Simulation summary

We ran LDA on Au3CuSn4 in P2/m (-2% uniaxial strain along [001]) and found that its electronic density of states near the Fermi level (within about 0.2 eV) is 0.314 states/eV per atom, its elastic strain energy is 1.823 meV/atom and its uniaxial tensile stress (negative in compression) is -1.563 GPa.